Simulation summary

| Compound | Symmetry | Case | Theory | Remark | Result | observed |
|---|---|---|---|---|---|---|
| Sc6ZnSnN8 | P-42m | Y substituting for Sc (site 2 of 3), 1 in 12 | hybrid DFT (HSE06) | - | theoretical widest band gap in the vicinity of the Fermi level 2.618 eV; theoretical E_gap (HOMO-LUMO) 2.618 eV | - |
| SrAg6F8 | R-3 | substitutional S impurity at the F site (7-fold site), 1 in 16 | hybrid DFT (HSE06) | doubtful: the run may have ended in a false, metastable or unconverged electronic or spin state | theoretical widest band gap in the vicinity of the Fermi level 1.566 eV; theoretical E_gap (HOMO-LUMO) 0.000 eV; largest local magnetic moment (spin contribution) 0.236 Bohr magnetons | - |
| rutile tin dioxide | - | substitutional Pd impurity at the Sn site, 25% Pd | hybrid DFT (HSE06) | - | theoretical widest band gap in the vicinity of the Fermi level 1.837 eV; theoretical E_gap (HOMO-LUMO) 1.837 eV | SnO2 (P42/mnm): band gap 3.6 eV (n-type) |
| LaPS | Pnma | substitutional Si impurity at the P site, 6.25% Si | hybrid DFT (HSE06) | - | theoretical widest band gap in the vicinity of the Fermi level 0.578 eV; theoretical E_gap (HOMO-LUMO) 0.578 eV; net spin magnetisation per cell 1 Bohr magnetons; largest local magnetic moment (spin contribution) 0.175 Bohr magnetons | - |